According to RPBE ΔSCF on r²SCAN+rVV10 geometries, a surface Mo atom (bonded to 10 Mo, and to N of the adsorbate; 0.1 Å above the adsorbate-free surface's top heavy atom; one of 3 alike) beside intact adsorbed benzotriazole on bare Mo(110) (coverage 0.89 per nm²) (remark: its lab check passed, but had no case like this) has a Mo 3d5/2 binding energy (referenced to the Fermi level, calibrated to one measured line) of 227.83 eV and a ΔE$_B$(Mo 3d5/2) relative to the substrate line of -0.07 eV.